Calculated properties

PBEsol run on Bi3 Ga1 In3 Sb1 (space group Pmm2, #25), +1% uniaxial strain along [100] finished: maximum distance from Bi to its first-shell neighbors = 3.137 Å, avg. transverse strain εT = -0.398 %
rev-vdW-DF2 run on Se1 Te3 V1 W1 (space group P3m1, #156), on the lattice of WMoSeTe3 finished: magnetic moment per atom = 0.13 μB/atom
PBEsol run on ordered Si₀.₅Sn₀.₅ (space group Fmmm, #69) finished: lowest zone-centre optic mode frequency (negative when imaginary) = 66.18 cm⁻¹
CHGNet 0.3.0 (machine-learned potential) run on ordered Hf₀.₅Ti₀.₅Si (space group Pmc2₁, #26), -0.75% biaxial strain in the (001) plane finished: mean atomic volume = 16.1 Å3/atom
PBEsol run on Bi1 Sb3 Se2 Te4, free-standing 2D crystal finished: valence band maximum below the vacuum level = 5.17 eV
MACE-MPA-0 (machine-learned potential) run on B4 P1 Sb3 (space group P4̄3m, #215) finished: mean atomic volume = 16.7 Å3/atom
HSE06@PBE run on Br2 H8 N4 Zn1 (space group C2/m, #12), -1% biaxial strain in the (001) plane finished: calculated band gap = 5.76 eV
PET-OMAD-S (machine-learned potential) run on Bi1 In3 O6 (space group R3, #146), +2% uniaxial strain along [11-20] finished: ΔE vs. the undeformed cell = 2.468 meV atom⁻¹, uniaxial stress σ (positive in tension) = 2.977 GPa